DFT results

At the WC level, the K₂MgGeSe₄ (100) surface in I-42m, tetragonal (thickness t = 11.9 Å) shows an electron affinity of 3.50 eV.
At the GGA-PBEsol level, Ti₄CoSn in P4/mcc, tetragonal shows a volume of 16.6 Å³ per atom.
Measurements on undoped YVO4 (I41/amd) find a band gap of 3.8 eV. At the r²SCAN level, a Sb atom occupying a vanadium lattice site (Sb_V) in scheelite-type YVO₄ (1 of 4 replaced) shows a calculated widest gap near the Fermi level of 3.228 eV and a calculated gap between filled and empty levels of 3.228 eV.
According to MS-PBEl, RuIrO4 in I41md has a density of states within about 0.4 eV of the Fermi level of 0.454 states/eV per atom.
According to HSE, the Ba₂PoMnO₆ (110) surface in Fm-3m, cubic (thickness t = 5.8 Å) (remark: not the ground state) has a net moment of 0.30 μB per atom.
According to GGA-PBEsol, a C atom occupying an O lattice site (CO) (site 1 of 2) in SrZrO₃ in Pnma, orthorhombic (1 of 24 replaced) (remark: doubtful: two programs disagree under PBEsol) has a largest spin moment on one atom of 1.091 μB.
According to r²SCAN+rVV10, the C14 HfFe₂ (10-10) surface in P6₃/mmc, hexagonal (thickness t = 12.6 Å) has a net moment of 1.34 μB per atom.
At the r²SCAN level, the AgCu (11-20) surface in R-3m, rhombohedral (thickness t = 6.9 Å) shows a surface energy of 1.18 J/m².
At the r²SCAN level, a Rh atom occupying a Cu lattice site (RhCu) in 3R-CuGaO₂ (Rh doping level: 25%) shows a lattice constant a of 2.942 Å, a lattice constant c of 17.49 Å, a mean distance from the doped site to its 2 nearest neighbours of 2.006 Å and a change in volume per atom of 0.320 %.
At the GGA-PBEsol level, a neutral vacant Cu site (VCu) (next to 4 Al, 4 Co and 4 Cu) in CoCu₄Al₂ in I4mm, tetragonal (35 atoms per supercell, pure elements as reference) shows a defect formation energy of 1.11 eV.
At the r²SCAN level, a Zn atom occupying a Ga lattice site (ZnGa) in Ga₂Ti₂O₇ in P2₁/c, monoclinic (1 of 8 replaced) shows a net spin moment of the cell of 1 μB and a largest spin moment on one atom of 0.592 μB.
According to HSE, FrNa₂Cu₃P₂ in R-3m, rhombohedral has a lattice constant a of 5.294 Å, a lattice constant c of 23.93 Å, a density of 4.473 g/cm³, a mean distance to the nearest neighbour of 2.659 Å and a mean distance from Cu to its 2 nearest neighbours of 2.265 Å.
At the PBEsol+D3(BJ) level, Sr₂PbSnO₆ in P2₁/c, monoclinic shows a mean electron mass of 0.52 electron masses.
According to PET-OMat-S (machine-learned potential), a neutral Mo antisite on the Ti site (MoTi) (10-fold site) in Ti₃WMo₂B₄ in Amm2, orthorhombic (30 atoms per supercell, pure elements as reference) has a defect formation energy of 0.16 eV.
At the LDA (VWN) level, a neutral vacant Pd site (VPd) (site 2 of 4) in YZr₂Pd₉ in P4/mmm, tetragonal (supercell of 24 atoms) shows a density of states within about 0.4 eV of the Fermi level of 0.150 states/eV per atom.
According to optPBE-vdW, Pd₂InGa in P6₃/mmc, hexagonal (remark: doubtful: it includes the strain energy of another functional's geometry) has an energy of formation of -0.51 eV per atom.